Calculated properties

tetragonal Hf₅AlPb₂ (I4/mcm), (101)-oriented surface, d_slab = 7.4 Å; DFT-r2SCAN; density of states within about 0.2 eV of the Fermi level: 0.752 states/eV per atom